DFT results

We ran r²SCAN+rVV10 on a free-standing (101) slab of tetragonal (P42/nmc) HfO2 with 6 cation layers (indexed to lattice parameters 3.6, 3.6 and 5.2 Å, clean slab, each 45 Å² surface cell containing 1 O vacancy and 2 Y on outermost-layer Hf sites) (remark: not checked against measurements; the doped film is only metastable) and found that its solution energy (taking up bixbyite Y2O3 and giving off monoclinic HfO2) is -0.895 eV per Y and its change on doping in the vacuum-level step (face near the dopants minus far face) is -0.11 eV.
When gaseous SnCl3(NEtMe) (name: trichloro(ethylmethylamido)tin) is calculated with ωB97M-V//ωB97X-D3(BJ), the N 2p share of the orbital emptied by vertical ionization is 69 %, the H 1s share of the orbital emptied by vertical ionization is 17 %, the Cl 3p share of the orbital emptied by vertical ionization is 4 % and the root-mean-square radius of the orbital emptied by vertical ionization is 1.6 Å.